monoclinic BaBiO3 [C2/m], +2% biaxial strain in the (100) plane
functional: r2SCAN+D4
remark: doubtful: the gap is so narrow that the bands may be crossed or inverted
calculated band-gap energy: 0.12 eV